Computed values

amorphous In64Zn36 oxide was studied in r2SCAN+rVV10 (remark: a learned potential made the glass; this method failed its lab check; its conductivities tend to be low), where its Allen-Feldman thermal conductivity (600 K) equals 0.919 W/(m K).